Simulation summary

ordered Hf0.875Zr0.125N (P-1), V_{Hf}^0 center (site 1 of 4), 32-atom cell by PBEsol → DOS within ~0.4 eV of EF 0.259 states/eV per atom
Ti2RuRhCo2Al2 (P-4m2) by r²SCAN → calculated bandgap 0.00 eV
SiTe (R-3m), Al_{Si} center, 1 in 14 by rVV10 → DOS within ~0.4 eV of EF 0.116 states/eV per atom
2H-TaSe2 (P63/mmc), Hf_{Ta} center, 1 in 8 by r2SCAN+D3(BJ) (remark: doubtful: the cells may differ in a second way, such as a distortion that only some of them made, so their differences needn't come from the stated change) → DOS within ~0.4 eV of EF 0.507 states/eV per atom
Pd2SnSe3 (P-3m1), (0001) slab, 10.0 Å film by r²SCAN → DOS within ~0.2 eV of EF 0.606 states/eV per atom
YbRu2Si2 (I4/mmm), V_{Ru}^0 center, 25-atom cell by revTPSS (remark: doubtful) → DOS within ~0.4 eV of EF 0.458 states/eV per atom
RbFeS2O8 (P-3), Fe_{i}^0 center, 36-atom cell, from the pure elements by r2SCAN+rVV10 (remark: not the ground state; doubtful: the run may have ended in a false, metastable or unconverged electronic or spin state) → ΔEf 1.05 eV
Y2Fe3RuAs2P2 (C2) by MACE-MPA-0 (machine-learned potential) → shear sound speed (polycrystalline) 3.112 km s⁻¹, ΘD (elastic) 416.9 K
BaSr2O (Fd-3m), La_{Sr} center, 1 in 16 by MS-PBEl (remark: doubtful: the moment doesn't fit the electron count, so bands are partly filled on this k-mesh) → calculated energy gap between occupied and unoccupied states 0.000 eV
Cd2HgS2Te (I-4m2), (100) slab, 8.6 Å film by r²SCAN → specific surface energy 0.28 J/m^2
Sc3ZrGe2C2 (P3m1), Hf_{Sc} center (site 1 of 3), 1 in 12 by PBEsol → ΔE_sub -0.51 eV
IrIn2 (Fm-3m), (110) slab, 8.9 Å film by r²SCAN → average nearest-neighbour interatomic distance 2.697 Å, slab thickness between the outermost nuclei 6.754 Å, minimum interatomic distance 2.676 Å
Hf2Ti6C5 (Cm), vanadium incorporated on the Hf sublattice (4-fold site), 1 in 4 by r²SCAN → a 10.62 Å, unit cell dimension b 6.181 Å, unit-cell edge length c 6.139 Å, mean dopant-site bond length (CN = 4) 2.080 Å, lattice volume change on a per-atom basis -2.639 %
UPdCu4 (F-43m) by PBEsol → calculated energy gap between occupied and unoccupied states 0.149 eV
V5MnFe4 (P4/mmm), (101) slab, 11.1 Å film by PBEsol (remark: doubtful) → maximum site-projected spin moment 1.199 μB
LaAuSTe (Pbcm), Te_{i}^0 center, 32-atom cell by DD-PBE0 → calculated widest band gap in the vicinity of the Fermi level 1.119 eV, calculated energy gap between occupied and unoccupied states 1.119 eV